Simulation summary

ThP2 [P21/m], (001) surface; r2SCAN+rVV10; work function: 5.23 eV
Ni3Sn-type LaAl$_{3}$ [P6$_{3}$/mmc]; DFT (r2SCAN); volume: 22.4 Å³/atom
Pt$_{3}$Be$_{2}$Pb [P6/mmm]; DFT-PBE; density: 14.33 g/cm³; energy above competing phases: 160 meV/atom; cohesive energy: 4.91 eV/atom; states at Fermi level: 0.38 per eV per atom
Si: the Si(001) surface with 3 O and 2 Si added, structure 49f7c4; PBEsol; energy from the start: -2.57 eV